compound  case  method  remark  result
dissociation of adsorbed CH<sub>3</sub>CH<sub>2</sub>CH<sub>2</sub>CH into adsorbed CH<sub>3</sub>CH<sub>2</sub>CH<sub>2</sub>C and H on the Co/Si-terminated CoSi(100) surface  -  optB88-vdW//rev-vdW-DF2  the same calculation in rev-vdW-DF2 missed its lab check  activation barrier relative to the adsorbed reactant 0.69 eV
surface reaction CH2C(O)CHCCHC_ads → CHC(O)CHCCHC_ads + H_ads on single-crystal Ru(0001)  -  r2SCAN+rVV10//rev-vdW-DF2  the same calculation in rev-vdW-DF2 missed its lab check  activation barrier relative to the adsorbed reactant 0.80 eV
SiHI<sub>2</sub>* → SiI<sub>2</sub>* + H* on Mo(111)  -  optB88-vdW//rev-vdW-DF2  the same calculation in rev-vdW-DF2 missed its lab check; the path may rise further; only an estimate, as no saddle converged; further bonds break past the saddle  activation barrier relative to the adsorbed reactant 0.00 eV
the reaction SiC* → C* + Si* on Si-terminated NiSi2(111)  -  RPBE//rev-vdW-DF2  the surface itself rearranges  activation barrier relative to the adsorbed reactant 0.99 eV
loss of one H atom from adsorbed CH<sub>2</sub>C(CH<sub>2</sub>)NH<sub>2</sub> to the surface, forming CH<sub>2</sub>C(CH<sub>2</sub>)NH* and H*, on Al-terminated CuAl<sub>2</sub>(001) (θ phase)  -  rev-vdW-DF2  this method missed its lab check  activation barrier relative to the adsorbed reactant 0.99 eV
the reaction Ir(C2H4)2(acac)* → Ir(CH3C(O)CC(CH3)O)(C2H4)2* + H* on Ir(211)  acac: acetylacetonate  optB88-vdW//rev-vdW-DF2  the same calculation in rev-vdW-DF2 missed its lab check; it probably has a faster way to split  activation barrier relative to the adsorbed reactant 0.80 eV; transition-state energy relative to the gas-phase reactant -2.30 eV
Si<sub>2</sub>Cl<sub>6</sub>* → 2 SiCl<sub>3</sub>* on the Si-terminated TiSi(210) surface (b < c < a)  -  optB88-vdW//rev-vdW-DF2  the same calculation in rev-vdW-DF2 missed its lab check; DFT didn't follow the whole path  activation barrier relative to the adsorbed reactant 0.39 eV; transition-state energy relative to the gas-phase reactant -0.72 eV
C<sub>2</sub>H<sub>5</sub>* → CH<sub>3</sub>CH* + H* on Rh(111)  -  r2SCAN+rVV10//rev-vdW-DF2  the same calculation in rev-vdW-DF2 missed its lab check; the slab's lower magnetic state isn't used  activation barrier relative to the adsorbed reactant 0.25 eV
splitting of adsorbed C2 into 2 adsorbed carbon atoms on the (110) face of CoAl terminated by aluminum and cobalt  -  RPBE//rev-vdW-DF2  the program warned about an electronic state; the saddle has no imaginary mode on a rigid slab; the surface itself rearranges  activation barrier relative to the adsorbed reactant 1.53 eV
CHC* → CH* + C* on the Si-terminated C49-TiSi<sub>2</sub>(021) surface (a < c < b)  -  r2SCAN+rVV10//rev-vdW-DF2  the same calculation in rev-vdW-DF2 missed its lab check  activation barrier relative to the adsorbed reactant 0.72 eV
dissociation of adsorbed AlCl<sub>2</sub> into adsorbed AlCl and Cl on the Al/Ir-terminated IrAl(110) surface  -  optB88-vdW//rev-vdW-DF2  the same calculation in rev-vdW-DF2 missed its lab check  activation barrier relative to the adsorbed reactant 0.31 eV
breakdown of Al(CH<sub>3</sub>)F<sub>2</sub> already adsorbed on Al/Ni-terminated NiAl(110) into AlF<sub>2</sub>* and CH<sub>3</sub>*  -  r2SCAN+rVV10//rev-vdW-DF2  the same calculation in rev-vdW-DF2 missed its lab check  activation barrier relative to the adsorbed reactant 0.93 eV; transition-state energy relative to the gas-phase reactant -1.12 eV
the reaction cyclo[CH(SiI3)CHCHCHCH]* → (Cp)* + SiI3* on Si-terminated tetragonal MoSi2(112)  -  RPBE//rev-vdW-DF2  -  activation barrier relative to the adsorbed reactant 1.09 eV; transition-state energy relative to the gas-phase reactant 0.54 eV
SiH<sub>3</sub>Cl(ads) → SiH<sub>2</sub>Cl(ads) + H(ads) on Si-terminated Mo<sub>3</sub>Si(110)  -  r2SCAN+rVV10//rev-vdW-DF2  the same calculation in rev-vdW-DF2 missed its lab check; the top lies below the separated reactants or products  activation barrier relative to the adsorbed reactant 0.21 eV; transition-state energy relative to the gas-phase reactant -1.48 eV
the reaction AlBrCl* → AlBr* + Cl* on Al-terminated Al3Ti(110)  -  RPBE//rev-vdW-DF2  -  activation barrier relative to the adsorbed reactant 0.35 eV